Crystal  Space group  Case  Method  E_surf [J m⁻²]
GaCoSc2(001) slab  P4/mmm  -  DFT-r2SCAN  1.68
CoAl7O12  R-3  (12-32) surface, no spin  DFT-r2SCAN  2.13
TcAgO3(01-18) slab  R-3c  -  DFT-r2SCAN  0.67
Bi2AgTe4(10-17) slab  R-3m  -  DFT (LDA)  0.35